DFT results

SrSmCuTe3 (strontium samarium copper telluride) (Cmcm, #63) by r²SCAN+rVV10 -> hole eff. mass (c direction) 0.36 m_e, hole eff. mass (a direction) 0.59 m_e, m_h* (∥ b) 1.2 m_e